Computed values

[HSE06] CdMg5Se6 (P31m, No. 157) (remark: doubtful: it includes the strain energy of another functional's geometry): mixing energy relative to CdSe and MgSe in the P63mc structure = 0.819 meV per atom